Computed values

crystal & space group & case & method & result & expt. \\
\hline
Rb2PdSSe & C2/m & 100% unlike-species pairs, C2/m ordering & HSE06 & D_calc 4.569 g cm⁻³; mean nearest-neighbour distance 2.828 Å & - \\
In3GaP3Bi & Cm & - & r2SCAN & D_calc 5.512 g cm⁻³; mean nearest-neighbour distance 2.528 Å; length of lattice vector a 14.04 Å; unit-cell parameter b 4.218 Å; c 7.393 Å; lattice angle β of the conventional cell 99.65 degrees & - \\
La2PdCuSi4 & Amm2 & - & r2SCAN & D_calc 6.051 g cm⁻³; mean nearest-neighbour distance 2.603 Å; length of lattice vector a 4.167 Å; unit-cell parameter b 4.314 Å; c 17.11 Å; ⟨d_NN⟩ (Pd site, 5-fold coordination) 2.448 Å & - \\
IrNiCuAl & P4mm & - & PBEsol & D_calc 11.54 g cm⁻³; mean nearest-neighbour distance 2.482 Å; length of lattice vector a 2.920 Å; ⟨d_NN⟩ (Ir site, 14-fold coordination) 2.715 Å & - \\
W9Nb2 & C2/m & - & r2SCAN & D_calc 17.08 g cm⁻³; mean nearest-neighbour distance 2.751 Å; length of lattice vector a 14.97 Å; unit-cell parameter b 4.514 Å; c 5.294 Å; lattice angle β of the conventional cell 90.01 degrees & - \\
Sr2AlTaO6 (strontium aluminum tantalate) & P4/mmm & initial structure: P4/mmm, variant 2 & HSE06 & D_calc 6.611 g cm⁻³; mean nearest-neighbour distance 2.083 Å; length of lattice vector a 3.924 Å; c 7.816 Å; shortest distance between aluminum and a neighbouring atom 1.953 Å & - \\
NiAgCo3 & Cm & - & PBEsol & D_calc 9.738 g cm⁻³; mean nearest-neighbour distance 2.407 Å; length of lattice vector a 8.519 Å; unit-cell parameter b 2.561 Å; c 6.326 Å; lattice angle β of the conventional cell 122.0 degrees & - \\
Bi4S3 & R-3m & - & r2SCAN+D3(BJ) & D_calc 7.733 g cm⁻³; mean nearest-neighbour distance 2.854 Å; length of lattice vector a 4.161 Å; c 80.07 Å; mean first-shell distance at the Bi site 2.911 Å & Bi4S3 (ikunolite, R-3m): density = 7.97 g/cm³ \\
AgScS2O8 & C2/m & - & r2SCAN & D_calc 3.495 g cm⁻³; mean nearest-neighbour distance 1.588 Å; length of lattice vector a 8.397 Å; unit-cell parameter b 5.347 Å; c 7.310 Å; lattice angle β of the conventional cell 92.79 degrees & - \\
HfZrTaS6 & P3m1 & - & r2SCAN+D3(BJ) & D_calc 5.558 g cm⁻³; mean nearest-neighbour distance 2.520 Å; length of lattice vector a 3.552 Å; c 17.59 Å; ⟨d_NN⟩ (S site, 3-fold coordination) 2.520 Å & - \\
Ta2NbIr3Ga3 & Ama2 & - & r2SCAN & D_calc 14.80 g cm⁻³; mean nearest-neighbour distance 2.655 Å; length of lattice vector a 5.844 Å; unit-cell parameter b 12.85 Å; c 7.419 Å & - \\
Mo2As2P & Amm2 & - & r2SCAN & D_calc 7.294 g cm⁻³; mean nearest-neighbour distance 2.457 Å & - \\